film of Ca on GaN(10-10)
functional: r²SCAN with HSE06 band edges
remark: this method failed its lab check
n-type Schottky barrier height: 1.31 eV
p-type Schottky barrier height: 1.84 eV

SrZrO3/PbZrO3 on PbZrO3(001)
functional: a dielectric-dependent hybrid + spin-orbit coupling
remark: this method failed a lab check: barrier for electrons
conduction-band offset (PbZrO3 minus SrZrO3): -1.155 eV

Fd-3m ScNi2(111) on Pnma SrNbO3(010)
functional: r²SCAN+rVV10
W_sep: 2.86 J/m²
shortest film–substrate distance: 2.00 Å
contact potential difference Φ(ScNi2) − Φ(SrNbO3): 1.67 eV

TaC(001) (rock salt structure) with a La(001) overlayer
functional: r²SCAN+rVV10
W_sep: 2.28 J/m²
work of adhesion (capped at twice the metal surface energy): 1.68 J/m²
wetting angle: 0 °
metal–substrate distance: 2.53 Å

film of Hf2Ni on InGaP2(001)
functional: r2SCAN meta-GGA
interface energy: -0.51 J/m²

GaN–a-Al0.5Si0.5O1.07N0.46 interface
functional: r2SCAN meta-GGA
remark: a learned potential made the glass
gate insulator density ρ_ins: 2.552 g/cc
insulator's high-frequency relative permittivity ε_∞: 2.743

hexagonal CdSe(11-20)/La2SiO5(100) stack
functional: r²SCAN+rVV10 with HSE06 band edges
valence-band offset (CdSe minus La2SiO5): 1.84 eV
conduction-band offset (CdSe minus La2SiO5): -2.94 eV

amorphous Hf0.8Si0.2O2 on 4H-SiC
functional: dielectric-dependent PBE0
remark: a learned potential made the glass
calculated band gap of the dielectric: 6.597 eV

P-3m1 Sb2Te(0001) on P42/mnm FeGa3(111)
functional: r²SCAN+rVV10
remark: this method failed a lab check: work of separation
W_sep: 1.38 J/m²

Immm Nb3B4(001) on Fm-3m Pd(110)
functional: r²SCAN+rVV10
W_sep: 4.93 J/m²
shortest film–substrate distance: 2.21 Å
contact potential difference Φ(Nb3B4) − Φ(Pd): -0.96 eV

Mo5Ge3(100)/Zr3GeO8(001) junction
functional: r²SCAN+rVV10
shortest film–substrate distance: 2.04 Å
interface dipole potential: -0.27 eV

cubic La(110)/Sr2PdO3(001) junction
functional: r²SCAN+rVV10
remark: this method failed a lab check: work of separation
W_sep: 1.61 J/m²